pristine TiN(100), Mo(CO)6 adsorbed on a full inhibitor layer of trichloro(propyl)silane (bound by Si(nPr)Cl3 → SiC3H7Cl2* + Cl*; 1.7 per nm²), slab cell with a surface area of 1.78 nm² / r²SCAN+rVV10 / nearest-neighbour distance from the molecule's O to surface Ti: 2.34 Å / vertical distance of the precursor's Mo above the undisturbed layer's highest heavy atom: 0.1 Å / total Bader charge of the adsorbed molecule: -0.09 e